- Zr4CN3 in Pmmm, at 3 GPa: r2SCAN meta-GGA density of states within about 0.4 eV of the Fermi energy 0.288 states/eV per atom
- VMo3S6Se2 in Pm, no. 6: vdW-DF-cx density of states within about 0.4 eV of the Fermi energy 0.254 states/eV per atom
- MnFeNi6 in Cmmm, no. 65, +3% biaxial strain in the (001) plane: DFT-LDA density of states within about 0.4 eV of the Fermi energy 1.004 states/eV per atom, spin polarisation near the Fermi level -16.30 %, highest spin moment of any atom 3.082 μ_B
- Sn4SSe7 in Pm, on the lattice of W4SSe7: PBE+D3(BJ) density of states within about 0.4 eV of the Fermi energy 0.475 states/eV per atom